First-principles data

[GGA-PBEsol] CoTaO3 (R-3): bulk modulus B = 162 GPa
[PET-MAD-S 1.6 (machine-learned potential)] WRuPtPd (Pmmm): bulk modulus B = 261 GPa
[PET-OMAD-S (machine-learned potential)] Lu2ZnSb (Amm2): bulk modulus B = 70 GPa
[GGA-PBEsol] TaNb3Co4Si4 (P-43m): bulk modulus B = 211 GPa
[HSE] Cs2TeBr4I2 (I4/mmm): bulk modulus B = 8 GPa
[GGA-PBEsol] SrRh2P2 (#139): bulk modulus B = 96 GPa
[GGA-PBEsol] InGeSn4Te6 (#12): bulk modulus B = 48 GPa
[HSE] Rb4ZnP2 (#166): bulk modulus B = 16 GPa
[GGA-PBEsol] SrZnCuGe2 (I-4m2): bulk modulus B = 74 GPa
[PET-OMat-S (machine-learned potential)] Ru2Al7 (#162): bulk modulus B = 121 GPa
[GGA-PBEsol] ZrSnS4 (I-4): bulk modulus B = 10 GPa
[LDA] SrCaNBr (#10): bulk modulus B = 61 GPa